Calculated properties

- As8Ga2Ge3Zn3 in No. 81: r2SCAN+rVV10 net spin moment 0.00 Bohr magnetons per atom